Simulation summary

Mg2AgLa (Fm-3m) by GGA-PBEsol (remark: doubtful: the cell and its end members may not have kept one structure) → enthalpy of mixing ΔH_mix from the Fm-3m end members Mg3La and Ag3La 30.65 meV/atom